{"formula": "GaNbO4", "sg": "P2/c", "case": "(001) surface, 9.9 Å film", "xc": "HSE06", "CBM depth below vacuum [eV]": 3.75}
{"formula": "MgZrAl", "case": "thin (10-10)-oriented layer, ≈14-Å-thick layer, indices in the ordered crystal's lattice basis", "xc": "HISS", "calculated band gap [eV]": 0.00}